Calculated properties

We ran LDA on AlIn₈ (I4/mmm, no. 139) (remark: doubtful) and found that its density of states within about 0.2 eV of the Fermi level is 0.433 states/eV per atom.
When In substituting for Si in LaPdZn2Si (Imm2) (11.1% In) is calculated with rev-vdW-DF2, the density of states within about 0.4 eV of the Fermi level is 0.506 states/eV per atom.
We ran PBEsol on the Oᵢ⁰ defect in GaInNAs (Cm, no. 8) (32 atoms/cell) and found that its density of states within about 0.4 eV of the Fermi level is 0.138 states/eV per atom.
We ran r²SCAN on Sc4BiAs2 (P21/m) and found that its lattice constant a is 3.960 Å, its lattice constant b is 12.89 Å and its lattice constant c is 6.642 Å.
We ran HSE06 on a (110)-oriented Ru₅ZrSc₄ surface (P4/mmm, no. 123) (d_slab = 9.0 Å) and found that its work function is 3.95 eV.
When a neutral S vacancy in Al2SSe2 (Imm2) (45-atom cell) is calculated with mBJ, the calculated widest gap near the Fermi level is 3.204 eV and the calculated gap between filled and empty levels is 3.204 eV.
When Rh₇PdMo (Imm2, no. 44) is calculated with MACE-MPA-0 (machine-learned potential), the volume is 14.5 Å³/atom.
When Cd substituting for Pd in TiPt9Pd2 (P4/mmm) (1 in 4) is calculated with r²SCAN+SOC (remark: doubtful: it includes the strain energy of another functional's geometry), the substitution energy is -0.67 eV.
We ran WC on a (100) film of Ti2RuSi2 (about 9 Å thick (on the ordered crystal's own axes)) and found that its density of states within about 0.2 eV of the Fermi level is 0.702 states/eV per atom.
When a (112̄0)-oriented Ca₃SeC₃ surface (P6̄m2, no. 187) (d_slab = 6.1 Å) is calculated with r²SCAN, the surface energy is 1.01 J/m2.
We ran r²SCAN on a (101̄0)-oriented GaNi₂Y surface (R3̄m, no. 166) (d_slab = 11.8 Å) and found that its mean distance to the nearest neighbour is 2.457 Å, its distance between the film's outermost nuclei is 10.55 Å and its shortest distance between two atoms is 2.296 Å.
We ran HSE06 on a (112̄0)-oriented NiRu surface (P3m1, no. 156) (d_slab = 6.6 Å) and found that its work function is 4.44 eV.
We ran rVV10 on Mn substituting for Sb (site 2 of 2) in GeSb2Te4 (R3m) (1 in 8) (remark: doubtful: the moment doesn't fit the electron count, so bands are partly filled on this k-mesh) and found that its net spin moment of the cell is 4.57 μB and its largest spin moment on one atom is 4.188 μB.
We ran r²SCAN on ZnMg₃SrO₅ (Cm, no. 8) and found that its formation energy is -2.61 eV/atom.
We ran r²SCAN on a (001) slab of Co₄Fe₃ (~10 Å thick ({100} of the parent cubic lattice), outermost Co replaced by Pd) and found that its work function is 4.79 eV.
When the Hf_Y defect in ZrIn₃Y₃Te₈ (R3̄m, no. 166) (on 1 of 6 sublattice sites) is calculated with PBEsol (remark: doubtful), the net spin moment of the cell is 0.110 μB and the largest spin moment on one atom is 0.044 μB.
We ran SevenNet-0 (machine-learned potential) on a neutral F interstitial in Ba2ZrTiO6 (Fm-3m) (30-atom cell, from the pure elements) and found that its formation energy is 0.25 eV.
When GaCuMg₆O₈ (P4/mmm, no. 123) is calculated with MS-B86bl, the density of states within about 0.4 eV of the Fermi level is 0.046 states/eV per atom.
We ran DD-PBE0 on SnMg₄SiO₈ (P3m1, no. 156) and found that its calculated widest gap near the Fermi level is 6.367 eV and its calculated gap between filled and empty levels is 6.367 eV.
We ran HSE06 on Ru substituting for Ge in half-Heusler TiPtGe (F-43m) (1 in 8) and found that its calculated widest gap near the Fermi level is 0.725 eV and its calculated gap between filled and empty levels is 0.725 eV.
We ran HSE06 on Ca substituting for Mg (13-fold site) in Mg2Ga (P-62m) (1 in 18) and found that its substitution energy is -0.58 eV.
We ran r²SCAN+rVV10 on the Cs_Ba defect in RuBa₃NaO₆ (R3̄c, no. 167) (on 1 of 12 sublattice sites) (remark: not the ground state) and found that its substitution energy is 4.22 eV.
We ran rVV10 on NbTi₂Te₆ (C2/m, no. 12) and found that its formation energy is -0.53 eV/atom.
We ran r²SCAN on a (112̄0) slab of ZnPt₂Ge₂ (roughly 9 angstroms thick, using the ordered phase's crystallographic axes) and found that its density of states within about 0.2 eV of the Fermi level is 0.272 states/eV per atom.